{"compound": "Zn4AgCa", "space_group": "F-43m, cubic", "system": "substitutional Zr on the Ca site (ZrCa), 1 in 4", "method": "hybrid DFT (HSE06)", "remark": "doubtful", "substitution energy [eV]": 0.32}